## TaFeB in P-62m
r²SCAN results
largest atom-resolved magnetic moment: 1.64 Bohr magnetons
magnetization: 0.12 T
magnitude of the spin polarization at the Fermi level: 28 %
E(lowest non-FM order) − E(FM): -107 meV per magnetic atom

## chalcopyrite copper aluminum sulfide in I4̄2d, tetragonal, temperature: 900, carriers: electrons, doping: 19
r2SCAN's bands with HSE06's correction to the gap (with spin-orbit coupling) results
calculated E_gap with SO coupling: 3.16 eV
expt.: CuAlS2 (chalcopyrite, I-42d): band gap 3.49 eV

## orthorhombic ZrTiC (zirconium titanium carbide) in Imma, orthorhombic, (110) surface
r²SCAN results
work function Φ: 3.61 eV

## rhombohedral BiGeTe₃ in R3̄, rhombohedral
r2SCAN+rVV10 results
V/N: 33.9 Å^3/atom

## triclinic Al₂Ge₄O₁₁ in P1̄, triclinic
r2SCAN+rVV10 results
shear elastic modulus: 36 GPa
E-modulus: 89 GPa

## lithiated spinel TiLiO₂
r2SCAN+DMFT at 600 K with no U on the anions results
∫σ_DMFT(ω)dω/∫σ_band(ω)dω for ħω below 0.5 eV: 80 %
DMFT luminous transmittance of a 10 nm thick metallic film: 93 %
share of incident solar energy absorbed by a flat surface in DMFT: 61.9 %
DMFT-calculated linear absorption coefficient for 5000 nm light: 27.3 per μm
DMFT reflectance at 5000 nm: 91 %
band gap in the paramagnetic state (DMFT optics): 0.0 eV

## wurtzite LaN in P63mc
r²SCAN results
theoretical density: 5.79 g/cc
energy relative to competing phases: 26 meV atom⁻¹
atomization energy per atom: 5.86 eV/atom
expt.: LaN (Fm-3m): density 6.73 g/cm³, cohesive energy 1205 kJ/mol (heats of formation)

## monoclinic Mn₆O₁₂H in Cc, monoclinic
HSE06 results
calculated band gap: 1.35 eV

## monoclinic Ca₄SbBr₅ in C2/m, monoclinic
r2SCAN+rVV10 results
incompressibility: 23 GPa

## tetragonal Cd₂OTe in I4̄2d, tetragonal
LAK results
calculated band gap: 0.12 eV

## tetragonal ordered Ga₀.₂Al₀.₈Sb in I4̄, tetragonal
r²SCAN results
calculated smallest valence-to-conduction band separation at the same k-point: 1.68 eV
expt.: Ga0.2Al0.8Sb (alloy, F-43m): band gap 1.49 eV (300 K, cast ingot, p-type 8.6e17 to 2.8e18 cm-3, optical)

## NiAl2 in I4/mmm
r²SCAN results
theoretical density: 4.19 g/cc
energy relative to competing phases: 59 meV atom⁻¹
atomization energy per atom: 4.42 eV/atom
Fermi-level density of states: 0.37 per eV per atom

## ZnSiP2 in P-4m2, (001) surface
r²SCAN results
remark: may be polar
γ_surf: 2.01 J/m²

## PN2H in P212121
HSE06 with spin-orbit coupling results
HSE06 VBM valley splitting: 0.000 meV
HSE06 Rashba fraction of the CBM spin texture: 0.00 %
HSE06 Rashba fraction of the VBM spin texture: 0.00 %

## AlHf₂N MAX phase in P6₃/mmc, hexagonal, spin-orbit: if heavy
the bands' velocities (r2SCAN, with PBEsol's spin-orbit correction) results
plasma energy ħω_p calculated with r2SCAN, including any SOC shift: 4.26 eV

## orthorhombic Mg₃MnRh₄ intermetallic in Pmmm, orthorhombic
r²SCAN results
magnetic moment per atom: 0.00 μ_B/atom